We ran HSE06 on r2SCAN geometries on a Ga atom (bonded to 5 O at 1.88 to 1.96 Å) in amorphous-phase Ga2O3 (defect-free, quenched sample 6) (remark: such values missed their lab check; a learned potential made the glass) and found that its ⁷¹Ga C_Q is 19.8 MHz.

When a Ga atom (bonded to 4 O; 3.92 Å from the defect) at an O vacancy (charge 0; the missing O was bonded to 3 Ga; nearest metals Ga at 1.6 Å, Ga at 1.7 Å, Ga at 2.3 Å, Ga at 2.9 Å and Ga at 3.1 Å) in a-InGaO (In:Ga = 1:2) is calculated with r2SCAN (remark: such values missed their lab check; a learned potential made the glass), the ⁷¹Ga C_Q is -31.1 MHz and the electric-field-gradient (EFG) asymmetry η is 0.86.

When a Ga atom (with a share of the trapped electrons; neighbours O at 1.85, 1.87 and 1.97 Å; nearest metal Ga at 2.42 Å; 1.68 Å from the defect) at an O vacancy holding one H (charge -1; as H on metal; the missing O was bonded to 3 Ga; nearest metals Ga at 1.6 Å, Ga at 1.7 Å, Ga at 2.1 Å, Ga at 3.4 Å and Ga at 3.5 Å) in amorphous In-Ga-Zn-O (In:Ga:Zn = 1:4:1) is calculated with HSE06 on r2SCAN geometries (remark: such values missed their lab check; a learned potential made the glass; metals trap two of the electrons, and in HSE06 such forms are almost never as stable as charge +1; the sign means little, as η is near 1), the ⁷¹Ga C_Q is -22.3 MHz and the electric-field-gradient (EFG) asymmetry η is 0.87.

When a Ga atom (bonded to 4 O at 1.85 to 1.89 Å) (the 3rd highest in coupling of 3 such) in a-InGaO (In:Ga = 1:5) (defect-free, quenched sample 7) is calculated with r2SCAN (remark: such values missed their lab check; a learned potential made the glass), the ⁷¹Ga C_Q is 9.7 MHz and the electric-field-gradient (EFG) asymmetry η is 0.26.

We ran HSE06 on r2SCAN geometries on a Ga atom (bonded to 5 O at 1.88 to 2.02 Å) (the lower in coupling of 2 such) in a-GaZnO (Ga:Zn = 5:1) (defect-free, quenched sample 8) (remark: such values missed their lab check; a learned potential made the glass) and found that its ⁷¹Ga C_Q is -17.5 MHz.